r²SCAN+rVV10 run on CaCu5-type ThIr₅(0001) on a cubic lithium antimonide (110) substrate, coincidence cell 2 finished: closest atomic contact across the interface = 2.58 angstrom, interfacial dipole energy = 1.58 eV
r²SCAN+rVV10 with HSE06 band edges run on cubic lithium chloride (100) grown on sillenite Bi₁₂GeO₂₀(100) finished: valence band discontinuity ΔEv (positive if higher in the film) = -1.08 eV, conduction band discontinuity ΔEc (positive if higher in the film) = 3.44 eV